Simulation summary

DFT (r2SCAN) run on SrPd2In [P63/mmc] finished: density = 7.27 g/cm³, ΔE vs. competing phases = 13 meV per atom, cohesive energy E_c = 3.79 eV atom⁻¹, density of states at the Fermi energy = 0.44 per eV per atom
DFT (r2SCAN) run on TiV2Mo3B4 [Amm2] finished: net magnetic moment μ = 0.00 μ_B/atom
DFT (r2SCAN) run on orthorhombic YNiSi2 [Cmcm, orthorhombic], (131)-oriented surface finished: adsorption energy of intact H2S (r²SCAN) = -0.76 eV
DFT (r2SCAN) run on hexagonal Hf5NiSb3 [P6_3/mcm, hexagonal], (10-10)-oriented surface finished: r²SCAN adsorption energy of F = -2.534 eV
DFT (r2SCAN) run on cubic Al32O [P-43m, cubic], NSP calculation finished: cell volume per atom = 15.7 Å^3/atom
r2SCAN+D4 run on trigonal TiTeSe [P3m1, trigonal] finished: net magnetic moment μ = 0.00 μ_B/atom
DFT (r2SCAN) run on Hf4TaN4 [I4/m], dilute Sc solute finished: solution energy of Sc = -1.19 eV, enthalpy of solution of Sc at saturation = 0.25 eV, Sc-induced volume change per dopant atom = -0.7 Å3
DFT (PBEsol) run on orthorhombic MgTi [Cmme, orthorhombic] finished: heat of formation = 0.04 eV atom⁻¹
DFT (PBEsol) run on tetragonal MgGa2SiN4 [I-42m, tetragonal], (102)-oriented surface finished: specific surface energy = 2.11 J m-2
r2SCAN+rVV10 run on MgGa2SnN4 [I-42m] finished: bulk modulus B = 166 GPa
DFT (r2SCAN) run on Mg2O(SO4) [C2/m] finished: shear modulus μ = 36 GPa, modulus of elasticity = 91 GPa
DFT (r2SCAN) run on MnZr15O32 [P1], (012) surface finished: specific surface energy = 1.21 J m-2
DFT (r2SCAN) run on monoclinic Pd15SnB8 [Cm, monoclinic] finished: heat of formation = -0.19 eV atom⁻¹
SCAN run on tetragonal Hf5Si4 [P4_12_12, tetragonal] finished: net magnetic moment μ = 0.00 μ_B/atom
DFT (r2SCAN) run on monoclinic Ti5VC3 [C2/m, monoclinic], (021)-oriented surface finished: specific surface energy = 2.74 J m-2
RPBE run on vanadium aluminium carbide MAX phase, (10-10)-oriented surface finished: RPBE adsorption energy of N = -1.15 eV, RPBE adsorption energy of O = -1.75 eV, DFT-RPBE ΔΔE_ads(N − O) = 0.60 eV
r2SCAN+rVV10 run on tetragonal Nd2Bi [I4/mmm, tetragonal] finished: cell volume per atom = 31.8 Å^3/atom
r2SCAN+rVV10 run on Sc3GaN [Pm-3m] finished: density = 4.38 g/cm³, ΔE vs. competing phases = -82 meV per atom, cohesive energy E_c = 5.42 eV atom⁻¹, density of states at the Fermi energy = 0.43 per eV per atom
DFT (r2SCAN) run on monoclinic ordered ZnSiAs0.5P1.5 [C2, monoclinic], (001)-oriented surface finished: specific surface energy = 1.01 J m-2
DFT (r2SCAN) run on Ba8Zn7Pt(CO3)8F16 [P-6], no spin finished: heat of formation = -2.49 eV atom⁻¹
DFT (r2SCAN) run on tetragonal Li2BaSnTe4 [I-42m, tetragonal] finished: density = 4.75 g/cm³, ΔE vs. competing phases = -11 meV per atom, cohesive energy E_c = 3.26 eV atom⁻¹
r2SCAN+rVV10 run on Zn2Ta2O7 [C2/m] finished: net magnetic moment μ = 0.00 μ_B/atom
DD-r2SCANH with spin-orbit coupling run on CaYAlO4 [I4mm] finished: computed VBM–CBM gap = 6.35 eV
r2SCAN+rVV10 run on rhombohedral KSbTe2 [R-3m, rhombohedral], (10-14)-oriented surface finished: specific surface energy = 0.27 J m-2